Simulation summary

tetragonal sodium vanadium nitride (Na3V6N11) in P4bm, (100) plane strained biaxially by +2.4% by DFT (PBEsol) -> volume 14.2 Å³ per atom